Computed values

Task: estimate the transition-state theory on r2SCAN-D4//PBE0-D3(BJ) result for the gas-phase reaction Si5H12 + H2O → Si(SiH3)3(OH) + SiH4 (remark: not checked against measurements; the barrier from the reactants' complex may be much higher).
Answer: decadic logarithm of the rate per molecule (s⁻¹) at T = 200 °C with 100 Pa of the co-reactant -15.0, decadic logarithm of the rate per molecule (s⁻¹) at T = 300 °C with 100 Pa of the co-reactant -11.7 and decadic logarithm of the rate per molecule (s⁻¹) at T = 400 °C with 100 Pa of the co-reactant -9.3

Q: What does r2SCAN+rVV10 on rev-vdW-DF2 geometries give for an ordered monolayer of the thiol C4H10S (R-SH → RS* + ½ H2, R = butyl) on pristine (100) face of TiN (remark: not checked against measurements; a small difference, which magnifies errors)?
A: The reaction energy ΔE_r per molecule inserted into the monolayer (from 3.20 to 3.74 molecules/nm², negative if downhill) is -1.3 eV and the reaction energy ΔE_r per molecule inserted into the monolayer (from 3.74 to 4.48 molecules/nm², negative if downhill) is -1.5 eV.

Q: What does PBE0-D3(BJ) give for the gas-phase reaction GeMeCl3 → GeMeCl2 + Cl?
A: The length of the Ge-Cl bond to the dissociating ligand before dissociation is 2.133 Å, the total Wiberg-Mayer bond index to the leaving ligand is 0.88, the relaxed force constant of the cleaved bond, before cleavage is 255 N/m, the Q_Bader(L), L = leaving ligand, reactant geometry is -0.54 e and the electronic dissociation energy to unrelaxed fragments is 398 kJ mol⁻¹.

Q: What does DFT-LDA give for perovskite-phase SrTiO3 with 1 strontium substituted for titanium and 1 oxygen vacancy for every 8 formula units (0 K clamped monodomain response, lowest-energy atomic arrangement found, zero-stress geometry in P1, axes a_pc ≤ b_pc ≤ c_pc) (remark: the same calculation in r2SCAN+rVV10 missed its lab check; the cell is polar, so this may be a frozen ferroelectric's response; omits the quantum motion that keeps real SrTiO3 non-polar)?
A: The ⟨ε_s⟩ is 55.1, the static dielectric tensor component ε_aa is 41.2, the b-axis static k value is 62.0 and the static permittivity parallel to the c axis is 62.1.